Formula & Symmetry & System & Functional & Remark & Calculated direct gap Eg,dir [eV] & observed \\
\hline
AuCuGa2O4 & No. 187 & - & WC & - & 1.365 & - \\
TlNbOBr4 & No. 5 & - & rev-vdW-DF2 & - & 1.284 & - \\
Na2SiSO6 & R3 & - & DFT-PBEsol & - & 4.311 & - \\
Li4NCl & No. 166 & +1% biaxial strain in (0001), no Poisson relaxation & WC & - & 1.862 & - \\
SrZrN2 & No. 166 & - & vdW-DF2 & - & 0.917 & - \\
K2NiF4-type Rb2ZnF4 & - & - & hybrid DFT (HSE06) & - & 7.905 & - \\
In3Al2P3As2 & No. 44 & +2% equibiaxial strain in (001) & r²SCANh & - & 1.706 & - \\
Zn2Ga3AlO8 & No. 166 & - & r²SCAN+D4 & - & 3.695 & - \\
AlScGe2O7 & No. 5 & - & DFT (LDA) & - & 4.078 & - \\
Sc2GeSe4 & No. 12 & - & DFT (r2SCAN) & - & 1.210 & - \\
ramsdellite TiO2 & No. 62 & - & WC & - & 2.677 & TiO2 (anatase, I41/amd): smallest direct gap 3.5 eV \\
ZrSe2I2 & No. 12 & - & DSH & - & 2.535 & - \\
CuBTe2 & No. 122 & - & hybrid DFT (HSE06) & - & 1.869 & - \\
h-MgO & No. 194 & +1.5% biaxial strain in (11-20), no Poisson relaxation & DFT-PBEsol & - & 3.132 & unstrained MgO (Fm-3m): band gap 7.6 eV \\
TiClI3 & P63mc & at 1.5 GPa & r²SCANh & - & 2.558 & - \\
ordered ReAs1.5P2.5 & No. 1 & - & DFT (r2SCAN) & doubtful: the gap is so narrow that the bands may be crossed or inverted & 0.138 & - \\